crystal & symmetry & system & theory & remark & result \\
\hline
elementary step HCOOH* → CHOH* + O* on EtCp-covered Rh(111) (1.9 EtCp nm⁻²) & - & slab area 1.57 × 10⁻¹⁴ cm² per cell & r2SCAN+rVV10//rev-vdW-DF2 & the same calculation in rev-vdW-DF2 missed its lab check on clean surfaces' barriers; the slab's lower magnetic state isn't used; the clean surface's cell may differ in width & energy of the transition state less that on the clean surface, both relative to the gas -0.01 eV \\
N on O's site with added H near the interface of amorphous Al2O3 on amorphous InGa3Zn2O8 & - & 6.3 Å into the amorphous InGa3Zn2O8 from interface 1 & HSE06 & one site in one model; a metastable level; the glass itself may hold the carrier; includes a wider rearrangement of the stack; this method missed its lab check & transition level above valence band of amorphous InGa3Zn2O8 (+2/+1) 2.35 eV \\
shorted Hf0.5Zr0.5O2-based FeCAP (Pca21 phase, (111) orientation) with Pt(111) electrodes & - & 6 cation planes thick, ordered alloy, fcc Pt strained to fit the film, abrupt single-domain model, polarization counted from cubic fluorite, polarized from bottom to top, with one O vacancy just above cation plane 4 from the bottom (by its place in the cubic fluorite), on a site that is fourfold in the bulk, one per 45 Å², neutral cell, planes counted from the interface that the polarization points away from & r2SCAN+rVV10 & not checked against measurements; an electrode reconstructed & mean cation Bader charge in cation plane 1 2.62 e; mean cation Bader charge in cation plane 2 2.67 e; mean cation Bader charge in cation plane 3 2.67 e; mean cation Bader charge in cation plane 4 2.64 e; mean cation Bader charge in cation plane 5 2.65 e; mean cation Bader charge in cation plane 6 2.54 e \\
alpha-gallium(III) nitride & - & pair made of substitutional germanium on the gallium site and the nitrogen self-interstitial, charge +1, spin 1/2, about C1 symmetry, nucleus: Ge with 4 N at 1.80 to 1.88 Å, part of the defect, 2.66 Å from the atom with the most spin & PBEsol on HSE06 geometries & the sign means little, as η is near 1 & quadrupole coupling eQVzz/h of ⁷³Ge 14.4 MHz \\
ferroelectric orthorhombic (Pca2_1) ZrO2 with 1.56% uncompensated oxygen vacancies (per O site) & - & (001) film strained -2% biaxially, Zr32O63 model cell, O migrating across the cation planes during uniform switching via Pbcm & LDA & not checked against measurements & switching barrier 106.4 meV per formula unit; energy of the reversed state relative to the start, with the dopants left in place 0.2 meV per formula unit; spontaneous polarization (half the charge switched along c) 64.9 μC/cm² \\
HZO & Pc, monoclinic & substitutional gold on the hafnium site, polar o-phase, (001) planes stacked Hf/Zr/Hf/Zr, q = -2, spin state S = 1/2, local symmetry ~C1 & HSE06 & - & net spin on all the Au atoms 0.56 electrons; net spin on all the Hf atoms 0.01 electrons; net spin on all the O atoms 0.42 electrons; net spin on all the Zr atoms 0.01 electrons \\
rhombohedral lanthanum aluminum oxide & R-3c, rhombohedral & substitutional molybdenum on the aluminum site & DD-RSH-CAM & - & highest stable charge 3 e; lowest stable charge -1 e \\
SiHI2* on acac-precovered CoSi(100) (mixed Co–Si termination, 2.6 acac ligands/nm²) & - & 1.56 nm² cell, acac: acetylacetonate & r2SCAN+rVV10//rev-vdW-DF2 & the same calculation in rev-vdW-DF2 missed its lab check on clean surfaces; the slab's lower magnetic state isn't used & formation energy (against HI(g), SiH4(g) and H2(g)) -2.59 eV \\